First-principles data

amorphous InGaZnO4 generated with a cooling rate of 3 K/ps, Ga atom (neighbours O at 1.79, 1.80 and 1.85 Å; H at 1.68 Å; nearest metal Zn at 2.96 Å; 1.64 Å from the defect) at an O vacancy holding one H (charge +1; as H on metal; the missing O was bonded to 2 In, 1 Ga and 1 Zn; nearest metals Ga at 1.6 Å, Zn at 2.0 Å, In at 2.2 Å, In at 2.6 Å and Zn at 3.3 Å)
functional: LAK ΔSCF on r2SCAN geometries
remark: not checked against measurements; a learned potential made the glass; without the cell's charged background, about 0.2 eV higher per unit of positive charge
core-level Ga 2p binding-energy shift (relative to its element's mean in the defect-free film): 0.35 eV

amorphous indium gallium zinc oxide with an atomic ratio of In:Ga:Zn = 1:1:4, Ga atom (with a share of the trapped electrons; neighbours O at 2.01, 2.03 and 2.05 Å; nearest metal Zn at 2.62 Å; 1.45 Å from the defect) at an O vacancy (charge 0; the missing O was bonded to 1 In, 1 Ga and 1 Zn; nearest metals Ga at 1.4 Å, Zn at 1.5 Å, In at 2.8 Å, Ga at 3.3 Å and Zn at 3.5 Å)
functional: r2SCAN ΔSCF
remark: not checked against measurements; a learned potential made the glass
core-level Ga 2p binding-energy shift (relative to its element's mean in the defect-free film): -0.38 eV

amorphous indium gallium zinc oxide with an atomic ratio of In:Ga:Zn = 4:1:1, Ga atom (with a share of the trapped electrons; neighbours O at 1.88, 1.89 and 1.98 Å; nearest metal In at 2.66 Å; 1.42 Å from the defect) at an O vacancy (charge 0; the missing O was bonded to 1 In and 2 Ga; nearest metals Ga at 1.4 Å, In at 1.9 Å, Ga at 2.0 Å, In at 3.5 Å and In at 3.6 Å)
functional: r2SCAN ΔSCF
remark: not checked against measurements; a learned potential made the glass
core-level Ga 2p binding-energy shift (relative to its element's mean in the defect-free film): -0.32 eV

wurtzite GaN (P63mc), F on N's site next to interstitial H, charge +1, atom: Ga with 3 N at 1.89 to 1.91 Å and 1 F at 1.93 Å, 1.9 Å from the defect
functional: HSE06 ΔSCF on r2SCAN geometries
remark: such values missed their lab check, which had only other elements
core-level Ga 2p binding-energy shift (relative to the perfect crystal): 1.04 eV

amorphous In-Ga-Zn oxide (In:Ga:Zn = 5:1:6), Ga atom (neighbours O at 1.86, 1.86 and 1.87 Å; H at 1.59 Å; nearest metal In at 3.06 Å; 1.59 Å from the defect) at an O vacancy holding one H (charge -1; as H on metal; the missing O was bonded to 1 In, 1 Ga and 1 Zn; nearest metals Ga at 1.6 Å, In at 2.2 Å, Zn at 2.9 Å, In at 3.3 Å and In at 3.5 Å)
functional: r2SCAN ΔSCF
remark: not checked against measurements; a learned potential made the glass; it may ionize in a larger cell; metals trap two of the electrons, and in HSE06 such forms are almost never as stable as charge +1; without the cell's charged background, about 0.2 eV higher per unit of positive charge
core-level Ga 2p binding-energy shift (relative to its element's mean in the defect-free film): 0.07 eV

β-Ga2O3 (C2/m), C on O's site next to C on O's site, charge -2, on the O site with 3 Ga at 1.84 to 1.94 Å, atom: Ga with 1 C at 1.96 Å and 5 O at 1.99 to 2.28 Å, 2.0 Å from the defect
functional: r2SCAN ΔSCF
remark: such values missed their lab check, which had only other elements
core-level Ga 2p binding-energy shift (relative to the same site in the perfect crystal): -1.26 eV
core-level Ga 2p binding-energy shift (relative to the mean over Ga's sites in the perfect crystal): -1.31 eV
initial-state part of the Ga 2p shift (relative to the same site in the perfect crystal): -0.92 eV
final-state (screening) part of the Ga 2p shift (relative to the same site in the perfect crystal): -0.34 eV

pseudomorphic Al0.25Ga0.75N/GaN(0001), mean line of the regular Ga atoms inside the Al0.25Ga0.75N in a stack
functional: HSE06 ΔSCF
remark: one small model of the interface; the alloy is an ordered stand-in; includes this model's interface dipole
core-level Ga 2p binding-energy shift (relative to the mean line inside the GaN): 0.10 eV

amorphous indium gallium zinc oxide with an atomic ratio of In:Ga:Zn = 1:3:2, Ga atom (with a share of the trapped electrons; neighbours O at 1.89, 1.92 and 1.94 Å; nearest metal Zn at 2.38 Å; 3.25 Å from the defect) at interstitial H (charge -1; as a hydroxyl; nearest metals Zn at 2.4 Å, Zn at 2.5 Å, Ga at 2.5 Å, Zn at 2.8 Å and In at 3.1 Å)
functional: HSE06 ΔSCF on r2SCAN geometries
remark: not checked against measurements; a learned potential made the glass; metals trap two of the electrons, and in HSE06 such forms are almost never as stable as charge +1; includes a lasting rearrangement of the glass; without the cell's charged background, about 0.2 eV higher per unit of positive charge
core-level Ga 2p binding-energy shift (relative to its element's mean in the defect-free film): -0.91 eV

amorphous In-Ga-Zn oxide (In:Ga:Zn = 2:1:2), Ga atom (neighbours O at 1.86, 1.89 and 1.90 Å; H at 1.53 Å; nearest metal In at 2.96 Å; 1.53 Å from the defect) at an O vacancy holding two H (charge 0; as two H on metals; the missing O was bonded to 3 In and 1 Ga; nearest metals Ga at 1.9 Å, In at 2.3 Å, In at 2.6 Å, In at 2.6 Å and Ga at 3.3 Å)
functional: LAK ΔSCF on r2SCAN geometries
remark: not checked against measurements; a learned potential made the glass
core-level Ga 2p binding-energy shift (relative to its element's mean in the defect-free film): 0.23 eV

amorphous indium gallium zinc oxide with an atomic ratio of In:Ga:Zn = 1:3:6, nearest metal to an H on metal at an O vacancy holding two H (charge +2)
functional: LAK ΔSCF on r2SCAN geometries
remark: not checked against measurements; a learned potential made the glass; without the cell's charged background, about 0.2 eV higher per unit of positive charge; some sites aren't minima in HSE06; some sites include a lasting rearrangement of the glass
core-level Ga 2p binding-energy shift (relative to its element's mean in the defect-free film, mean over 4 sites where that is Ga): 0.41 eV
core-level Ga 2p binding-energy shift (relative to its element's mean in the defect-free film, lowest of 4 sites where that is Ga): 0.13 eV
core-level Ga 2p binding-energy shift (relative to its element's mean in the defect-free film, highest of 4 sites where that is Ga): 0.65 eV

amorphous Ga-Zn oxide (Ga:Zn = 1:1), Ga atom (neighbours O at 1.83, 1.88 and 1.90 Å; H at 1.56 Å; nearest metal Zn at 2.95 Å; 1.56 Å from the defect) at an O vacancy holding two H (charge +2; as one H on metal and a hydroxyl; the missing O was bonded to 2 Ga and 2 Zn; nearest metals Ga at 1.8 Å, Zn at 2.6 Å, Zn at 2.9 Å, Ga at 3.0 Å and Zn at 3.1 Å)
functional: LAK ΔSCF on r2SCAN geometries
remark: not checked against measurements; a learned potential made the glass; without the cell's charged background, about 0.2 eV higher per unit of positive charge
core-level Ga 2p binding-energy shift (relative to its element's mean in the defect-free film): 0.06 eV

a-InGaO (In:Ga = 1:5), Ga atom (neighbours O at 1.87, 1.91, 2.00 and 2.09 Å; H at 1.59 Å; nearest metal Ga at 3.01 Å; 1.59 Å from the defect) at an O vacancy holding two H (charge 0; as two H on metals; the missing O was bonded to 1 In and 3 Ga; nearest metals Ga at 2.1 Å, Ga at 2.1 Å, In at 2.3 Å, Ga at 2.8 Å and In at 3.5 Å)
functional: r2SCAN ΔSCF
remark: not checked against measurements; a learned potential made the glass
core-level Ga 2p binding-energy shift (relative to its element's mean in the defect-free film): -0.48 eV